Formula & Case & Functional & Remark & Arrhenius activation energy at 250 °C, relative to the adsorbed state [eV] & log k (base 10, k in s⁻¹) for the surface reaction from the adsorbed state at 250 °C & Common logarithm of the rate coefficient for the reverse process (per second) at 250 °C & log10 of the reaction probability at 250 °C \\
\hline
amorphous SiO2 with 4.1 OH per nm² & reaction O-H* + HfCp(OMe)3 → O-Hf(C5H5)(OMe)2* + MeOH (HfCp(OMe)3 = (cyclopentadienyl)trimethoxohafnium) at a full inhibitor layer of acetic acid (bound by AcOH + OH* → C2H3O2* + H2O; 3.4 per nm²), 1.45 nm² cell, gas at 10 Pa & transition-state theory on rev-vdW-DF2//r2SCAN+rVV10 & not checked against measurements; one patch of a glass that a learned potential made; the slab has a lower form; with estimated vibrations & 0.51 & 8.2 & 10.8 & -9.4 \\